Simulation summary

At the DFT-r2SCAN level, K2Ca2CuO2(CO3)2 (Fmmm) shows a volume of 13.2 Å³ per atom.